With r²SCAN, we obtain for interstitial O in amorphous In-Zn oxide (In:Zn = 1:3) (charge -2, as an oxide ion, with O bonded to Zn at 2.01 Å, In at 2.12 Å, In at 2.14 Å, Zn at 2.46 Å) (remark: a learned potential made the glass) a highest harmonic vibrational frequency of the defect atoms (host fixed) of 530 cm-1 and a net Bader charge of that oxygen atom of -1.29 e.
Calculations on N on O's site in amorphous InGaZnO4 of low density (5.24 g/cm³) (charge -1, as a nitride ion, with N bonded to Zn at 1.92 Å, Zn at 1.95 Å, In at 2.15 Å, In at 2.26 Å) with r²SCAN (remark: a learned potential made the glass) yield a highest harmonic vibrational frequency of the defect atoms (host fixed) of 559 cm-1 and a net Bader charge of that nitrogen atom of -1.48 e.
Calculations on interstitial F in amorphous In-Ga-Zn oxide (In:Ga:Zn = 1:1:2) (charge -1, as a fluoride ion, with F bonded to Ga at 1.90 Å, In at 2.22 Å) with r²SCAN (remark: a learned potential made the glass) yield a highest harmonic vibrational frequency of the defect atoms (host fixed) of 436 cm-1 and a net Bader charge of that fluorine atom of -0.79 e.
With r²SCAN, we obtain for the F_O defect in a-In-Ga-Zn-O with a cation ratio of In:Ga:Zn = 4:2:3 (charge +1, as a fluoride ion, with F bonded to In at 2.10 Å, In at 2.23 Å, Zn at 2.31 Å) (remark: a learned potential made the glass) a highest harmonic vibrational frequency of the defect atoms (host fixed) of 449 cm-1 and a net Bader charge of that fluorine atom of -0.80 e.
Calculations on the F_O defect in a-In-Ga-Zn-O with a cation ratio of In:Ga:Zn = 1:4:1 (charge -1, as a fluoride ion, with two electrons trapped near it, with F bonded to Ga at 1.91 Å, In at 2.43 Å) with r²SCAN (remark: a learned potential made the glass) yield a highest harmonic vibrational frequency of the defect atoms (host fixed) of 399 cm-1 and a net Bader charge of that fluorine atom of -0.81 e.
With r²SCAN, we obtain for Cl on O's site in amorphous In-Zn oxide (In:Zn = 5:1) (charge -1, as a chloride ion, with two electrons trapped near it, with Cl bonded to In at 2.55 Å, In at 2.57 Å, In at 2.92 Å) (remark: a learned potential made the glass; in a larger cell the conduction band may take its electrons) a highest harmonic vibrational frequency of the defect atoms (host fixed) of 284 cm-1 and a net Bader charge of that chlorine atom of -0.68 e.
With r²SCAN, we obtain for a substitutional fluorine impurity (F_O) in an amorphous oxide of In and Zn in the atomic ratio 1:1 (charge -1, as a fluoride ion, with two electrons trapped near it, with F bonded to In at 2.18 Å, In at 2.22 Å, In at 2.53 Å) (remark: a learned potential made the glass; in a larger cell the conduction band may take its electrons) a highest harmonic vibrational frequency of the defect atoms (host fixed) of 364 cm-1 and a net Bader charge of that fluorine atom of -0.82 e.
Calculations on interstitial F in amorphous In-Ga-O with an In/Ga atomic ratio of 1/2 (-1 charge state, F as fluoride coordinated to Ga (1.95 Å) and In (2.11 Å)) with r²SCAN (remark: a learned potential made the glass) yield a highest harmonic vibrational frequency of the defect atoms (host fixed) of 469 cm-1 and a net Bader charge of that fluorine atom of -0.79 e.
With r²SCAN, we obtain for a substitutional fluorine impurity (F_O) in an amorphous oxide of In and Zn in the atomic ratio 1:2 (charge: +1, species: fluoride, F neighbors: Zn 2.15 Å, In 2.18 Å, In 2.21 Å) (remark: a learned potential made the glass) a highest harmonic vibrational frequency of the defect atoms (host fixed) of 377 cm-1 and a net Bader charge of that fluorine atom of -0.80 e.
Calculations on F_i in amorphous In<sub>2</sub>O<sub>3</sub> (charge -1, as a fluoride ion, with F bonded to In at 2.23 Å, In at 2.40 Å, In at 2.41 Å, In at 2.58 Å) with r²SCAN (remark: a learned potential made the glass) yield a highest harmonic vibrational frequency of the defect atoms (host fixed) of 307 cm-1 and a net Bader charge of that fluorine atom of -0.82 e.
With r²SCAN, we obtain for fluorine interstitial defect in amorphous In-Ga-Zn oxide of metal composition In:Ga:Zn = 3:2:1 (charge: -1, species: fluoride, F neighbors: Ga 2.00 Å, In 2.30 Å, In 2.51 Å) (remark: a learned potential made the glass) a highest harmonic vibrational frequency of the defect atoms (host fixed) of 359 cm-1 and a net Bader charge of that fluorine atom of -0.80 e.
With r²SCAN, we obtain for the N_O defect in a-In-Ga-Zn-O with a cation ratio of In:Ga:Zn = 1:2:1 (defect charge -1, nitride anion with one Zn–N bond of 1.88 Å and three Ga–N bonds of 1.89, 1.90 and 2.09 Å) (remark: a learned potential made the glass) a highest harmonic vibrational frequency of the defect atoms (host fixed) of 701 cm-1 and a net Bader charge of that nitrogen atom of -1.59 e.